First-principles data

Ca3GaO [Pm-3m] | r2SCAN | Poisson's ratio (Hill average) 0.334
NbMoCN [R3m], at 2.5 GPa | PBEsol | lowest optical phonon at the zone centre (negative if imaginary) 164.8 cm⁻¹